Simulation summary

When the reaction Ru(tmm)(CO)3 → Ru(tmm)(CO)2* + CO (Ru(tmm)(CO)3 = tricarbonyl(trimethylenemethane)ruthenium) at a full inhibitor layer of (tert-butyl)(dimethylamino)dimethylsilane (bound by SiMe2(tBu)(NMe2) + H* → SiC6H15* + C2H7N; 2.1 per nm²) on amorphous SiO2 with 4.1 OH per nm² (1.45 nm² cell, gas at 10 Pa) is calculated with transition-state theory on HSE06-D3(BJ)//r2SCAN+rVV10 (remark: not checked against measurements; from a constrained structure, not a true saddle; one patch of a glass that a learned potential made; the slab has a lower form; with estimated vibrations), the Arrhenius activation energy of the reaction from the adsorbed state (250 °C) is 2.17 eV, the log10 of the rate constant of the reaction from the adsorbed state in s⁻¹ (250 °C) is -9.0 and the log10 of the reaction probability per collision (250 °C) is -21.1.

We ran transition-state theory on r2SCAN+rVV10 on the reaction N-H* + Ru(EtCp)2 → N-Ru(EtCp)* + EtCpH (Ru(EtCp)2 = bis(ethylcyclopentadienyl)ruthenium) at a full inhibitor layer of HCOOH (bound by HCOOH + NH2* → CHO2* + NH3; 4.3 per nm²), less one molecule per cell, on non-crystalline Si3N4 with 4.3 surface NH2 and 4.3 surface NH per square nanometer (A = 1.16 nm², P = 10 Pa) (remark: not checked against measurements; an unconfirmed saddle; crowded by its periodic images; its edge-sharing tetrahedra may be unusually reactive; one patch of a glass that a learned potential made; the slab has a lower form; with estimated vibrations) and found that its Arrhenius activation energy of the reaction from the adsorbed state (250 °C) is 2.84 eV, its log10 of the prefactor of the reaction from the adsorbed state in s⁻¹ (250 °C) is 12.9 and its log10 of the rate constant of the reaction from the adsorbed state in s⁻¹ (250 °C) is -14.4.

We ran transition-state theory on optB88-vdW//r2SCAN+rVV10 on the reaction Mo(CO)6 → Mo(CO)5* + CO* at a full inhibitor layer of hexafluoroacetylacetone (enol) (bound by Hhfac → C5HO2F6* + ½ H2; 2.0 per nm²) on bare W(110) (1.48 nm² cell, gas at 10 Pa) (remark: not checked against measurements; from a constrained structure, not a true saddle; the inhibitors move aside, over an unknown barrier; the top may be a constrained point on the way into the layer; with estimated vibrations) and found that its Arrhenius activation energy of the reaction from the adsorbed state (250 °C) is 1.00 eV, its log10 of the rate constant of the reaction from the adsorbed state in s⁻¹ (250 °C) is 3.8, its log10 of the reverse rate constant in s⁻¹ (250 °C) is 5.9 and its log10 of the forward rate per site in s⁻¹, ignoring the reverse reaction (250 °C) is -3.5.

We ran transition-state theory on rev-vdW-DF2//r2SCAN+rVV10 on the reaction HfCl4 → HfCl3* + Cl* at a full inhibitor layer of trimethylamine (bound by NMe3 → C3H8N* + ½ H2; 3.2 per nm²) on bare Ru(0001) (1.57 nm² cell, gas at 10 Pa) (remark: not checked against measurements; from a constrained structure, not a true saddle; the inhibitors move aside, over an unknown barrier; the top may be a constrained point on the way into the layer; with estimated vibrations) and found that its Arrhenius activation energy of the reaction from the adsorbed state (250 °C) is 0.21 eV, its log10 of the rate constant of the reaction from the adsorbed state in s⁻¹ (250 °C) is 10.0, its log10 of the reverse rate constant in s⁻¹ (250 °C) is -1.0 and its log10 of the reaction probability per collision (250 °C) is -3.9.

We ran transition-state theory on optB88-vdW//r2SCAN+rVV10 on the reaction C6H9* + H2 → hexyne + H* at a full inhibitor layer of 3-hexyne (bound by hexyne → C6H9* + ½ H2; 3.3 per nm²) on clean molybdenum (110) surface (A = 1.54 nm², P = 10 Pa) (remark: r2SCAN+rVV10 missed its lab check on layers' densities and losses; a lower path may exist; the reference surface relaxed to a lower form; the saddle covers only part of the step; the saddle may be that of another motion; the top comes before the co-reactant splits) and found that its Arrhenius activation energy of the reaction from the adsorbed state (250 °C) is 0.53 eV, its log10 of the rate constant of the reaction from the adsorbed state in s⁻¹ (250 °C) is 8.4, its log10 of the reverse rate constant in s⁻¹ (250 °C) is 1.1 and its log10 of the reaction probability per collision (250 °C) is -12.6.

We ran transition-state theory on rev-vdW-DF2//r2SCAN+rVV10 on the reaction [C4H9S]* + SiH2I2 → I* + [C4H9S]SiH2I at a full inhibitor layer of butanethiol (bound by BuSH → C4H9S* + ½ H2; 5.6 per nm²) on clean TiN (100) facet (A = 1.78 nm², P = 10 Pa) (remark: not checked against measurements; a higher saddle may lie on the way; an unconfirmed saddle; other bonds change too; the reference layer relaxed to a lower form; with estimated vibrations) and found that its Arrhenius activation energy of the reaction from the adsorbed state (400 °C) is 1.94 eV, its log10 of the rate constant of the reaction from the adsorbed state in s⁻¹ (400 °C) is -1.1, its log10 of the reverse rate constant in s⁻¹ (400 °C) is 1.4 and its log10 of the reaction probability per collision (400 °C) is -17.1.

When the reaction O-H* + MoO2Cl2 → O-MoO2Cl* + HCl at a full inhibitor layer of butyl(dimethylamino)dimethylsilane (bound by SiMe2(nBu)(NMe2) + H* → SiC6H15* + C2H7N; 2.7 per nm²) on a-Al2O3 (7.2 OH/nm²) (A = 1.11 nm², P = 10 Pa) is calculated with transition-state theory on optB88-vdW//r2SCAN+rVV10 (remark: not checked against measurements; one patch of a glass that a learned potential made; the slab has a lower form; with estimated vibrations), the Arrhenius activation energy of the reaction from the adsorbed state (400 °C) is 1.76 eV, the log10 of the rate constant of the reaction from the adsorbed state in s⁻¹ (400 °C) is -1.8, the log10 of the reverse rate constant in s⁻¹ (400 °C) is 11.1 and the log10 of the reaction probability per collision (400 °C) is -15.1.

When the reaction Cl* + Ge2H6 → H* + GeH2(GeH3)Cl on 2×1-reconstructed Si(100) with both atoms of each dimer terminated by one Cl apiece (A = 1.18 nm², P = 10 Pa) is calculated with transition-state theory on ωB97M-V//r2SCAN+rVV10 (remark: r2SCAN+rVV10 missed its lab check on sticking probabilities), the Arrhenius activation energy of the reaction from the adsorbed state (250 °C) is 1.49 eV, the log10 of the rate constant of the reaction from the adsorbed state in s⁻¹ (250 °C) is -3.0, the log10 of the reverse rate constant in s⁻¹ (250 °C) is 0.6 and the log10 of the reaction probability per collision (250 °C) is -16.6.

We ran transition-state theory on ωB97M-V//r2SCAN+rVV10 on the reaction [C2H5S]* + Hf(NMe2)4 → NMe2* + [C2H5S]Hf(NMe2)3 (Hf(NMe2)4 = tetrakis(dimethylamido)hafnium) at a full inhibitor layer of ethanethiol (bound by EtSH + OH* → C2H5S* + H2O; 3.3 per nm²) on a-HfO2 (6.7 OH/nm²) (A = 1.19 nm², P = 10 Pa) (remark: not checked against measurements; from a constrained structure, not a true saddle; one patch of a glass that a learned potential made; the products lie above the transition state; with estimated vibrations) and found that its Arrhenius activation energy of the reaction from the adsorbed state (250 °C) is 0.66 eV, its log10 of the rate constant of the reaction from the adsorbed state in s⁻¹ (250 °C) is 6.8 and its log10 of the reaction probability per collision (250 °C) is -10.3.

When the reaction [C4H9O3P]H* + Ru(EtCp)2 → [C4H9O3P]Ru(EtCp)* + EtCpH (Ru(EtCp)2 = bis(ethylcyclopentadienyl)ruthenium) at a full inhibitor layer of butylphosphonic acid (bound by BuPO3H2 + OH* → PC4H10O3* + H2O; 3.4 per nm²) on a-TiO2 (4.1 OH/nm²) (A = 1.46 nm², P = 10 Pa) is calculated with transition-state theory on HSE06-D3(BJ)//r2SCAN+rVV10 (remark: not checked against measurements; one patch of a glass that a learned potential made; with estimated vibrations), the Arrhenius activation energy of the reaction from the adsorbed state (250 °C) is 2.91 eV, the log10 of the rate constant of the reaction from the adsorbed state in s⁻¹ (250 °C) is -15.3, the log10 of the reverse rate constant in s⁻¹ (250 °C) is -0.7, the Arrhenius activation energy of desorption of the gaseous product (250 °C) is 1.16 eV, the log10 of the rate constant of desorption of the gaseous product in s⁻¹ (250 °C) is 4.9 and the log10 of the reaction probability per collision (250 °C) is -25.9.

We ran transition-state theory on r2SCAN+rVV10 on the reaction [C4H9S]* + Ru(tmm)(CO)3 → [C4H9S]Ru(tmm)(CO)2* + CO (Ru(tmm)(CO)3 = tricarbonyl(trimethylenemethane)ruthenium) at a full inhibitor layer of butanethiol (bound by BuSH → C4H9S* + H*; 5.1 per nm²), less one molecule per cell, on bare C54-phase TiSi2(001) (A = 1.57 nm², P = 10 Pa) (remark: not checked against measurements; a higher saddle may lie on the way; an unconfirmed saddle; the slab has a lower form; with estimated vibrations) and found that its Arrhenius activation energy of the reaction from the adsorbed state (250 °C) is 1.92 eV, its log10 of the prefactor of the reaction from the adsorbed state in s⁻¹ (250 °C) is 11.4, its log10 of the rate constant of the reaction from the adsorbed state in s⁻¹ (250 °C) is -7.0 and its log10 of the reaction probability per collision (250 °C) is -20.0.

When the reaction CoCp2 → Co(C5H5)* + C5H5* (CoCp2 = bis(cyclopentadienyl)cobalt) at a full inhibitor layer of acetylacetone (enol) (bound by Hacac → C5H7O2* + ½ H2; 2.7 per nm²) on clean copper (111) surface (A = 1.48 nm², P = 10 Pa) is calculated with transition-state theory on r2SCAN+rVV10 (remark: not checked against measurements; a spectator ligand has slipped on or left its metal; from a constrained structure, not a true saddle; the inhibitors move aside, over an unknown barrier; with estimated vibrations), the Arrhenius activation energy of the reaction from the adsorbed state (250 °C) is 1.30 eV, the log10 of the prefactor of the reaction from the adsorbed state in s⁻¹ (250 °C) is 12.7, the log10 of the rate constant of the reaction from the adsorbed state in s⁻¹ (250 °C) is 0.2, the log10 of the reverse rate constant in s⁻¹ (250 °C) is 2.5 and the log10 of the forward rate per site in s⁻¹, ignoring the reverse reaction (250 °C) is -6.1.

When the reaction SiHCl3 → SiHCl2* + Cl* on bare Ge(100) slab with buckled Ge–Ge dimers in p(2×2) periodicity (A = 1.28 nm², P = 10 Pa) is calculated with transition-state theory on HSE06-D3(BJ)//r2SCAN+rVV10 (remark: r2SCAN+rVV10 missed its lab check on sticking probabilities; a lower path may exist), the Arrhenius activation energy of the reaction from the adsorbed state (250 °C) is 0.49 eV, the log10 of the rate constant of the reaction from the adsorbed state in s⁻¹ (250 °C) is 7.4, the log10 of the reverse rate constant in s⁻¹ (250 °C) is -3.9 and the log10 of the forward rate per site in s⁻¹, ignoring the reverse reaction (250 °C) is 1.3.

We ran transition-state theory on HSE06-D3(BJ)//r2SCAN+rVV10 on the reaction B2H6 → B2H5* + H* on Si0.5Ge0.5(100)-p(2×2) (bare surface, buckled dimers) (A = 1.22 nm², P = 10 Pa) (remark: r2SCAN+rVV10 missed its lab check on sticking probabilities; a lower path may exist; one random arrangement of the alloy; other bonds change too) and found that its Arrhenius activation energy of the reaction from the adsorbed state (250 °C) is 0.14 eV, its log10 of the rate constant of the reaction from the adsorbed state in s⁻¹ (250 °C) is 10.3, its log10 of the reverse rate constant in s⁻¹ (250 °C) is 1.8 and its log10 of the forward rate per site in s⁻¹, ignoring the reverse reaction (250 °C) is 3.6.

When the reaction [C4H9S]* + Ru(tmm)(CO)3 → [C4H9S]Ru(tmm)(CO)2* + CO (Ru(tmm)(CO)3 = tricarbonyl(trimethylenemethane)ruthenium) at a full inhibitor layer of butanethiol (bound by BuSH + OH* → C4H9S* + H2O; 3.0 per nm²), less one molecule per cell, on hydroxylated monoclinic ZrO2(-111) with 4.5 bridging OH nm⁻² (A = 1.33 nm², P = 10 Pa) is calculated with transition-state theory on ωB97M-V//r2SCAN+rVV10 (remark: not checked against measurements; an unconfirmed saddle; with estimated vibrations), the Arrhenius activation energy of the reaction from the adsorbed state (250 °C) is 1.67 eV, the log10 of the rate constant of the reaction from the adsorbed state in s⁻¹ (250 °C) is -3.0, the log10 of the reverse rate constant in s⁻¹ (250 °C) is 3.7 and the log10 of the reaction probability per collision (250 °C) is -11.2.

When the reaction O-H* + Ru(EtCp)(dmpd) → O-Ru(EtCp)* + Hdmpd (Ru(EtCp)(dmpd) = (2,4-dimethylpentadienyl)(ethylcyclopentadienyl)ruthenium) on native copper oxide modeled as Cu2O(100) with 5.6 bridging OH nm⁻² (A = 1.43 nm², P = 10 Pa) is calculated with transition-state theory on r2SCAN+rVV10 (remark: this method missed its lab check on sticking probabilities; crowded by its periodic images; the saddle may be that of another motion), the Arrhenius activation energy of the reaction from the adsorbed state (250 °C) is 1.15 eV, the log10 of the prefactor of the reaction from the adsorbed state in s⁻¹ (250 °C) is 12.1 and the log10 of the rate constant of the reaction from the adsorbed state in s⁻¹ (250 °C) is 1.0.

When the reaction Ru(tmm)(CO)3 → C7H5O3Ru* + H* (by C-H scission; Ru(tmm)(CO)3 = tricarbonyl(trimethylenemethane)ruthenium) on clean cobalt (0001) surface (A = 0.84 nm², P = 10 Pa) is calculated with transition-state theory on r2SCAN+rVV10 (remark: this method missed its lab check on sticking probabilities; the adsorbed molecule has a nearly broken bond; with estimated vibrations), the Arrhenius activation energy of the reaction from the adsorbed state (250 °C) is 0.50 eV, the log10 of the prefactor of the reaction from the adsorbed state in s⁻¹ (250 °C) is 13.3 and the log10 of the rate constant of the reaction from the adsorbed state in s⁻¹ (250 °C) is 8.4.

When the reaction NH2* + aniline → NHPh* + NH3 on amorphous Si2N2O with 1.7 NH2, 3.4 OH and 3.4 NH per nm² (1.18 nm² cell, gas at 10 Pa) is calculated with transition-state theory on ωB97M-V//r2SCAN+rVV10 (remark: r2SCAN+rVV10 missed its lab check on sticking probabilities; a lower path may exist; its edge-sharing tetrahedra may be unusually reactive; one patch of a glass that a learned potential made; the slab has a lower form), the Arrhenius activation energy of the reaction from the adsorbed state (250 °C) is 1.57 eV, the log10 of the rate constant of the reaction from the adsorbed state in s⁻¹ (250 °C) is -3.8, the log10 of the reverse rate constant in s⁻¹ (250 °C) is -2.9 and the log10 of the reaction probability per collision (250 °C) is -13.9.